First-principles data

Calculations on the reaction Ru(Me-amd)(CO)* → Ru(CO)* + Me-amd* on Ru(10-15) (Me-amd: N,N'-dimethylacetamidinate) with rev-vdW-DF2 yield a stretched Ru-N bond length in the TS geometry (bond breaking) of 2.63 Å, a magnitude of the imaginary vibrational wavenumber at the saddle point, slab kept rigid of 175 cm⁻¹, a net Bader charge of the adsorbate at the transition state of -0.68 e and an E_ZPE(TS) − E_ZPE(IS) of -0.05 eV.